At the r²SCAN level, an In atom (bonded to 6 O and 1 H; to 6 O without the defect; 2.32 Å from the defect) at interstitial H (charge -1; as H on metal; nearest metals Zn at 1.7 Å, Ga at 2.0 Å, In at 2.2 Å, In at 2.3 Å and Zn at 2.9 Å) in amorphous phase of In-Ga-Zn-O with 2:3:1 cation stoichiometry (remark: such values missed their lab check, which had only other elements; a learned potential made the glass; usually not the lowest form at this charge) shows a ¹¹⁵In C_Q of -273 MHz and a ηQ of 0.35.
At the GGA-PBEsol level, the band of the skeletal bend at CH bonded to two C and Ru (mixed with the bend of CH bonded to two C and Ru; skeletal bend at Ru bonded to five C and two O; one mode per cell) at the reacting site before the step O-H* + O-Ru(EtCp)* → (O)2Ru* + EtCpH (earlier: Ru(EtCp)(dmpd) binds at O-H and loses dmpd as Hdmpd; dmpd = 2,4-dimethylpentadienyl) on amorphous SiO2 with a surface OH density of 4.1 nm⁻² (1.5 nm² cell) (remark: such values missed their lab check in r2SCAN+rVV10; one small patch, and a learned potential made the glass) shows a harmonic normal-mode frequency of 799 cm⁻¹.
According to rev-vdW-DF2, the dissociation of adsorbed CH3CH2OH into adsorbed CH3CHOH and H on PF3-precovered Ru(0001) (2.9 PF3 per nm²) (1.02 nm² cell) (remark: this method missed its lab check on clean surfaces' barriers; any barrier to entering the layer is left out) has a transition-state level on the energy profile, with the gas-phase reactant as zero of -0.32 eV.
At the r²SCAN ΔSCF on r²SCAN+rVV10 geometries level, a C atom (bonded to 3 C, and to O of the surface) of intact adsorbed (1,3-cyclohexadiene)(methylcyclopentadienyl)iridium on Ir(111), with a quarter layer of O in fcc hollows (2×2) (coverage 0.98 per nm²) (remark: not checked against measurements; partly dissociated, with a bond stretched by over 18%; a bond of the surface opens) shows a core-level C 1s binding-energy shift (relative to C bonded to 3 C and Ir in gaseous Ir(MeCp)(chd), after adding the adsorbate-free surface's work function) of 0.66 eV, an initial-state part of the C 1s shift (relative to C bonded to 3 C and Ir in gaseous Ir(MeCp)(chd), after adding the adsorbate-free surface's work function) of 2.41 eV and a final-state (screening) part of the C 1s shift (relative to C bonded to 3 C and Ir in gaseous Ir(MeCp)(chd), after adding the adsorbate-free surface's work function) of -1.75 eV.